[BEEF-vdW, on RPBE's structures] (01-18) Ti3TaC4 surface (space group R-3m, no. 166), slab: large: H adsorption energy (BEEF-vdW) = -0.30 eV
[BEEF-vdW, on RPBE's structures] Pd6In2B (space group Fm-3m), (111) surface, slab: large: H adsorption energy (BEEF-vdW) = -0.38 eV, CO adsorption energy (BEEF-vdW) = -1.03 eV, ΔE_H* − ΔE_CO* (BEEF-vdW) = 0.64 eV
[BEEF-vdW, on RPBE's structures] TiNbGe4 (space group F222), (311) surface, slab: large: H adsorption energy (BEEF-vdW) = 0.07 eV
[BEEF-vdW, on RPBE's structures] (11-20) Cu3AsTe4 surface (space group P6_3mc, no. 186), slab: large: H adsorption energy (BEEF-vdW) = 0.16 eV, CO adsorption energy (BEEF-vdW) = -0.46 eV, ΔE_H* − ΔE_CO* (BEEF-vdW) = 0.62 eV
[BEEF-vdW, on RPBE's structures] (1 0 0) Ni7RhAs7Se8S surface (space group P1, no. 1), slab: large: H adsorption energy (BEEF-vdW) = -0.22 eV
[BEEF-vdW, on RPBE's structures] (10-10) Pt4InSb3 surface (space group P6_3/mmc, no. 194), slab: large: H adsorption energy (BEEF-vdW) = -0.16 eV, CO adsorption energy (BEEF-vdW) = -0.77 eV, ΔE_H* − ΔE_CO* (BEEF-vdW) = 0.61 eV
[BEEF-vdW, on RPBE's structures] rock-salt ThN (space group Fm-3m), (100) surface, slab: large: H adsorption energy (BEEF-vdW) = -0.50 eV
[BEEF-vdW, on RPBE's structures] Rh5IrAs3 (space group I-4m2), (103) surface, slab: large: H adsorption energy (BEEF-vdW) = -0.33 eV, S adsorption energy (BEEF-vdW) = -1.02 eV, difference in adsorption energies ΔE_ads(H) − ΔE_ads(S) at the BEEF-vdW level = 0.69 eV
[BEEF-vdW, on RPBE's structures] (0001) CoSn-type NiIn surface, slab: large: H adsorption energy (BEEF-vdW) = -0.61 eV, S adsorption energy (BEEF-vdW) = -1.86 eV, difference in adsorption energies ΔE_ads(H) − ΔE_ads(S) at the BEEF-vdW level = 1.25 eV
[BEEF-vdW, on RPBE's structures] CaNi4Ga (space group Cmmm), (010) surface, slab: large: H adsorption energy (BEEF-vdW) = -0.39 eV, N adsorption energy (BEEF-vdW) = -0.54 eV, difference in adsorption energies ΔE_ads(H) − ΔE_ads(N) at the BEEF-vdW level = 0.15 eV
[BEEF-vdW, on RPBE's structures] (1 1 0) L21 Co2TiGe surface, slab: large: H adsorption energy (BEEF-vdW) = -0.63 eV, N adsorption energy (BEEF-vdW) = -1.42 eV, difference in adsorption energies ΔE_ads(H) − ΔE_ads(N) at the BEEF-vdW level = 0.79 eV
[BEEF-vdW, on RPBE's structures] (1 0 1) Mg3Ni2 surface (space group P4_2/mnm, no. 136): H adsorption energy (BEEF-vdW) = -0.44 eV
[BEEF-vdW, on RPBE's structures] Pd3Au3Zn2Al4 (space group P4/mmm), (100) surface, slab: large: H adsorption energy (BEEF-vdW) = 0.31 eV, CO adsorption energy (BEEF-vdW) = -0.63 eV, ΔE_H* − ΔE_CO* (BEEF-vdW) = 0.94 eV
[BEEF-vdW, on RPBE's structures] (10-10) Pt2Si3 surface (space group P6_3/mmc, no. 194), slab: large: H adsorption energy (BEEF-vdW) = -0.55 eV, CO adsorption energy (BEEF-vdW) = -0.58 eV, ΔE_H* − ΔE_CO* (BEEF-vdW) = 0.03 eV
[BEEF-vdW, on RPBE's structures] (1 0 1) orthorhombic TiNiSi surface, slab: large: H adsorption energy (BEEF-vdW) = -0.77 eV
[BEEF-vdW, on RPBE's structures] (0 0 1) KIr2Ge2 surface (space group I4/mmm, no. 139), slab: large (remark: relaxed again to a c axis 11% longer than its try's): H adsorption energy (BEEF-vdW) = 0.21 eV, CO adsorption energy (BEEF-vdW) = -0.40 eV, ΔE_H* − ΔE_CO* (BEEF-vdW) = 0.61 eV
[BEEF-vdW, on RPBE's structures] Fe3Si (triiron silicide) (space group Fm-3m, no. 225), (1 1 0) slab, slab: large: H adsorption energy (BEEF-vdW) = -0.63 eV, N adsorption energy (BEEF-vdW) = -0.78 eV, difference in adsorption energies ΔE_ads(H) − ΔE_ads(N) at the BEEF-vdW level = 0.15 eV
[BEEF-vdW, on RPBE's structures] ZrGaGe2 (space group Cmcm), (010) surface, slab: large: H adsorption energy (BEEF-vdW) = -0.20 eV, OH adsorption energy (BEEF-vdW) = -0.33 eV, ΔE_H* − ΔE_OH* (BEEF-vdW) = 0.13 eV
[BEEF-vdW, on RPBE's structures] Pt4Sn3Ge (space group P63/mmc), (10-10) surface, slab: large: H adsorption energy (BEEF-vdW) = -0.07 eV, CO adsorption energy (BEEF-vdW) = -0.72 eV, ΔE_H* − ΔE_CO* (BEEF-vdW) = 0.65 eV
[BEEF-vdW, on RPBE's structures] (0001) BiPtTe surface (space group P3m1, no. 156): H adsorption energy (BEEF-vdW) = 0.56 eV, CO adsorption energy (BEEF-vdW) = -0.08 eV, ΔE_H* − ΔE_CO* (BEEF-vdW) = 0.64 eV